Calculated properties

HfN (P63/mmc), (10-10) surface, 13.5 Å film
functional: HSE06
remark: doubtful: it includes the strain energy of another functional's geometry
γ_surf: 2.17 J/m^2

Sc4AsSbBi2 (P2/m), substitutional sulfur impurity at the antimony site, 1 out of 4
functional: r²SCAN
electronic density of states near the Fermi level (within about 0.4 eV): 0.244 states/eV per atom

γ-titanium aluminide (P4/mmm)
functional: TM
electronic density of states near the Fermi level (within about 0.4 eV): 0.889 states/eV per atom

Y2ZrZn3 (P-3m1), (10-10) surface, 16.8 Å film
functional: MGGAC
work function: 3.19 eV

A15 V3Pd (Pm-3n), Pt substituting for V, 1 in 24
functional: LDA
electronic density of states near the Fermi level (within about 0.4 eV): 1.283 states/eV per atom

EuMg2Sb2 (P-3m1)
functional: PBEsol+U
electronic density of states near the Fermi level (within about 0.4 eV): 0.027 states/eV per atom
spin polarization P close to the Fermi level: 60.13 %
highest spin moment of any atom: 6.750 Bohr magnetons

Pd7Ag2, thin (10-11)-oriented layer, around 11 Å thick, {311} surface in the parent cubic setting, substitutional Li on the outermost Ag sites
functional: r²SCAN
electronic density of states near the Fermi level (within about 0.2 eV): 1.241 states/eV per atom

L21 ScAu2Al, (110) slab, 9.2 Å slab
functional: r2SCAN+D3(BJ)
work function: 4.11 eV

Mn2FeGe, thin (110)-oriented layer, thickness ≈ 8 Å
functional: HSE06
electronic density of states near the Fermi level (within about 0.2 eV): 0.295 states/eV per atom
spin polarization P close to the Fermi level: 10.12 %
highest spin moment of any atom: 3.900 Bohr magnetons

TaVMoC2 (R3m)
functional: PBEsol
K0: 286 GPa

Y6In2CO (Fm-3m), neutral indium-on-yttrium antisite, 30-atom supercell, referenced to the pure elements
functional: HSE06
remark: doubtful: it includes the strain energy of another functional's geometry
formation energy: 1.70 eV

MnNiCu2 (I4/mmm), substitutional iron impurity at the manganese site, 1 out of 9
functional: r²SCAN
electronic density of states near the Fermi level (within about 0.4 eV): 0.423 states/eV per atom
spin polarization P close to the Fermi level: -25.89 %
net μ_spin per cell: 38.79 Bohr magnetons
highest spin moment of any atom: 3.829 Bohr magnetons